DFT results

[vdW-DF2] iPrOH adsorbed on bare Co(0001), not dissociated, surface concentration 1.19E14 cm-2: d_min(O_ads-Co_surf) = 2.30 Å